Al2Ga2P3As(010) surface (space group #8) (7.8 Å slab) was studied in PBE, where its conduction band minimum below the vacuum level equals 3.89 eV. Within r2SCAN, InGa2AlSb3As (space group Cm) is found to have a formation energy per atom of -0.26 eV per atom. β-MgAgSb(100) surface (8.9 Å slab) was studied in PBE, where its average nearest-neighbour interatomic distance equals 2.837 Å, its geometric slab thickness excluding atomic radii equals 7.953 Å and its smallest interatomic separation equals 2.796 Å. Within PBE, Nb4Hf2B2C3 (space group #5) is found to have a formation energy per atom of -0.70 eV per atom. Within LDA, ordered PbS0.6Se0.4(11-20) surface (space group #166) (8.5 Å slab) is found to have a conduction band minimum below the vacuum level of 3.74 eV. Within PBEsol, Al3Rh2Ir(001) surface (space group #12) (6.3 Å slab) is found to have a vacuum work function of 4.97 eV. ordered Ge2.5Si0.5N4 (space group #82) was studied in PBE, where its computed max. energy gap near EF equals 2.399 eV and its computed E_LUMO − E_HOMO equals 2.399 eV. Within PBEsol, Li2SeO4 (lithium selenate) (space group #14) is found to have a formation energy per atom of -1.50 eV per atom. Experimentally, Li2SeO4 (R-3) has a formation enthalpy of -1127.7 kJ/mol, or -1.6697 eV/atom (single crystal, 298.15 K, solution calorimetry). The (110) surface of rock-salt HfN (space group Fm-3m) (11.3 Å film) was studied in PBEsol, where its average DOS within approximately ±0.2 eV of the Fermi level equals 0.449 states/eV per atom. Within r2SCAN, WGeSi(010) surface (space group #42) (14.0 Å slab) is found to have a vacuum work function of 4.39 eV. Ga3PAsSb (space group #44) was studied in HSEsol, where its computed band-gap energy equals 1.16 eV. Within SCAN, substitutional indium on the cadmium site (In_Cd) in HgCdSeTe (space group #160) (1 out of 7) (remark: doubtful: it includes the strain energy of another functional's geometry) is found to have a ΔE_sub of 0.72 eV. Within r2SCAN, a (001) film of Sr2MnO4 (about 12 Å thick) (remark: not the ground state) is found to have an ionization energy of 3.84 eV. AlBN2(010) surface (space group #8) (4.1 Å slab) was studied in PBE, where its conduction band minimum below the vacuum level equals 3.57 eV. The (100) surface of TiO2-II (space group Pbcn) (6.9 Å film) was studied in revPBE, where its conduction band minimum below the vacuum level equals 5.11 eV. Experiment gives TiO2 (phase not stated) an electron affinity of 4.1 eV. A neutral manganese vacancy defect (Vac_Mn) (4-fold site) in AuNiMn2Sb2 (space group #160) (cell size N_atoms = 24) was studied in LDA, where its average DOS within approximately ±0.4 eV of the Fermi level equals 0.319 states/eV per atom, its degree of spin polarisation around EF equals 39.87 %, its net spin magnetization integrated over the cell equals 29.03 μ_B and its largest single-site spin moment (m_max) equals 3.938 μ_B. Within PBEsol, rutile-type osmium dioxide(100) surface (8.9 Å slab) is found to have a specific surface energy of 1.99 J/m². Within r2SCAN, a neutral manganese vacancy defect (Vac_Mn) in MnB2 (manganese diboride) (space group #191) (cell size N_atoms = 24) is found to have an average DOS within approximately ±0.4 eV of the Fermi level of 0.219 states/eV per atom, a degree of spin polarisation around EF of 19.31 %, a net spin magnetization integrated over the cell of 3.854 μ_B and a largest single-site spin moment (m_max) of 2.928 μ_B. Zn substituting for Cu in Cs2CuNbSe4 (space group Fddd) (16.7% Zn) was studied in PBE (remark: doubtful), where its net spin magnetization integrated over the cell equals 0.000 μ_B and its largest single-site spin moment (m_max) equals 0.000 μ_B. HfGe5N4O6 (space group #8) was studied in PBEsol, where its V/N equals 11.3 Å³ per atom. Within r2SCAN, VSi3C4 (space group P3m1) is found to have an average DOS within approximately ±0.4 eV of the Fermi level of 0.191 states/eV per atom, a degree of spin polarisation around EF of 40.69 % and a largest single-site spin moment (m_max) of 0.802 μ_B. Within r2SCAN, MnW(010) surface (space group #35) (8.5 Å slab) (remark: doubtful) is found to have a vacuum work function of 4.81 eV. Within Tersoff (force field), ordered Si0.125Ge0.875 (space group #146) is found to have a V/N of 20.6 Å³ per atom. PtTiSi(010) surface (space group #62) (7.6 Å slab) was studied in HSEsol, where its computed band-gap energy equals 0.00 eV. Within LAK, a sheet of In4TeSe2S (remark: doubtful: it includes the strain energy of another functional's geometry) is found to have a formation energy per atom of -0.66 eV per atom. Within rVV10, a (101) film of InRbTe2 (around 8 angstroms thick, outermost rubidium swapped out for cesium) is found to have a conduction band minimum below the vacuum level of 3.21 eV. NbTaLi2O6 (space group #146) was studied in PBEsol, where its arithmetic mean of the Voigt and Reuss shear moduli equals 76.82 GPa, its VRH-averaged elastic modulus E equals 190.2 GPa, its energy of mixing ΔE_mix (reference states: LiTaO3 and LiNbO3, both in space group R3c) equals 1.646 meV per atom, its Poisson's ratio νH in the Hill approximation equals 0.238, its polycrystalline longitudinal sound velocity equals 6.069 km s⁻¹ and its transverse acoustic velocity vT in polycrystalline form equals 3.559 km s⁻¹. Within PBEsol, a sheet of SbVTe3Se is found to have an average DOS within approximately ±0.4 eV of the Fermi level of 0.541 states/eV per atom, a degree of spin polarisation around EF of 39.25 %, a largest single-site spin moment (m_max) of 1.124 μ_B and a ΔE_mix vs. isostructural 2D SbVSe4 and 2D SbVTe4 of -2.474 meV per atom. Within PBE, L12 SnPd3(111) surface (6.9 Å slab) (remark: doubtful: it includes the strain energy of another functional's geometry) is found to have a specific surface energy of 1.07 J/m². Within revTPSS, Ga2InP2As (space group #44) is found to have a mh* (harmonic average over directions) of 0.157 mₑ. SnHg3S4 (space group #65) was studied in SevenNet-0 (machine-learned potential) (remark: doubtful: it relaxed to a cell whose proportions differ from the given one's by over 8%), where its highest Gamma-point phonon wavenumber of the calculated cell equals 303.1 cm^-1. Within r²SCAN+D3(BJ)-ATM, substitutional nitrogen on the oxygen site (N_O) in layered lithium niobite (1 out of 16) is found to have a ΔE_sub of 3.24 eV.